Simulation summary

r2SCAN+rVV10 run on amorphous TiO2 with 4.1 OH per nm², reaction Hf(NMe2)4 → Hf(NMe2)3* + NMe2* (Hf(NMe2)4 = tetrakis(dimethylamido)hafnium), 1.46 nm² cell (remark: one patch of a glass that a learned potential made) finished: length of the new Hf-O bond in the product = 2.06 Å, length of the new N-Ti bond in the product = 1.92 Å